Calculated properties

With r2SCAN linear response, Monte Carlo, we obtain for MoTcFeB2 (space group Cmmm) (transition: Néel) a Néel temperature by linear response of 598 K.
Calculations on tetragonal LaOCl (space group P4/nmm) with r2SCAN+rVV10 yield a density of 5.45 g/cm³, an energy above competing phases of -224 meV/atom and a cohesive energy of 6.38 eV/atom. Experiment gives LaOCl (P4/nmm) a density of 5.41 g/cm³.